First-principles data

one HCl on free-standing 1L h-BN with a ring hexavacancy (6 edge atoms, one H each), at the transition state for passing through by HSE06-D3(BJ) on r2SCAN+rVV10 geometries -> computed band gap at Γ for a periodic sheet of 72 atoms 5.63 eV
H-Ge(100) surface (2×1, 1 H on each dimer atom), etch step (*Ge)2(*GeH)GeF + HF(g) + NH3(g) → (*Ge)(*GeH)GeF2 + *GeH + NH3(g) (HF breaking the Ge-Ge back bond, with NH3 as the proton's relay), 1.28 nm² cell by r2SCAN+rVV10 (remark: the saddle covers only a later part of the step) -> Ge-F distance at the transition state (a bond that the reaction forms) 1.79 Å, N-H distance at the transition state (a bond that the reaction forms) 1.01 Å, Ge-H distance at the transition state (a bond that the reaction forms) 1.68 Å, scissile F–H bond length in the transition structure 4.56 angstrom, scissile N–H bond length in the transition structure 1.56 angstrom, TS bond distance of the Ge–Ge bond cleaved in the reaction 3.34 angstrom
atomic Ni adsorbed on Ni(111) by RPBE//rev-vdW-DF2 (remark: the same calculation in rev-vdW-DF2 missed its lab check) -> E_f vs. bulk Ni 1.05 eV
gaseous AlH3(NEtMe2)⁺, doublet, cation of: (ethyldimethylamine)trihydridoaluminium (DMEAA) by ωB97X-D3(BJ) -> Hirshfeld partial charge on aluminum 0.51 e, lowest net charge from Hirshfeld population analysis on any single-atom H ligand of the central Al -0.12 e, max q_Hirshfeld(terminal H on central Al) 0.00 e, Hirshfeld charge on the ethyldimethylamine ligand 0.61 e, Hirshfeld spin population on the Al atom 0.30, minimum Hirshfeld N_α − N_β for one terminal H on the central Al 0.00
reaction 2 TaBr5(g) + 13/2 [AlH(CH3)2]2(g) → Ta2Al(s) + 5 Al(CH3)3(g) + 4 Al(CH3)2Br(g) + 3 Al(CH3)Br2(g) + 13/2 H2(g) by ωB97M(2) with measured sublimation enthalpies and rev-vdW-DF2's formation energy of the solid (remark: the same calculation in ωB97M-V missed its lab check) -> reaction enthalpy ΔH at T = 298 K -0.78 eV
reactant complex of the gas-phase reaction Ru(C2H5)Cp(CO)2 + Si(O)(OSiH3)3 → Ru(CH3CH)Cp(CO)2 + Si(OH)(OSiH3)3, doublet; second reactant: a molecular model of a non-bridging oxygen, which is an Si-O radical; surface modeled: silica by r2SCAN-D4//ωB97X-D3(BJ) (remark: not checked against measurements) -> relative enthalpy ΔH at 298 K (isolated reactants taken as zero) -117.9 kJ mol⁻¹
amorphous In-Ga-Zn oxide (In:Ga:Zn = 5:1:3), O atom (bonded to 1 In and 3 Zn; 3.78 Å from the defect) at interstitial H (charge -1; as H on metal; nearest metals In at 1.8 Å, In at 2.3 Å, In at 2.4 Å, Zn at 2.7 Å and In at 3.4 Å) by LAK on r2SCAN geometries (remark: such values missed their lab check; a learned potential made the glass; usually not the lowest form at this charge; includes a lasting rearrangement of the glass) -> oxygen-17 quadrupolar coupling C_Q 2.36 MHz
the first transition state in the aqueous cleavage of the Si-O bond of Si(OH)3-OSi(OH)3 (a cluster model of SiO2) by F⁻, 2 further explicit waters, etchant at 1 mol/L, associative path; at this point: Si-F forms by ωB97M-V/SMD//B3LYP-D4 -> Si–O(leaving group) Wiberg bond index 0.67, net atomic charge of the silicon centre from intrinsic atomic orbitals 1.91 e, IAO-derived partial atomic charge on the O being displaced -1.03 e, WBI of the forming Si–F bond 0.28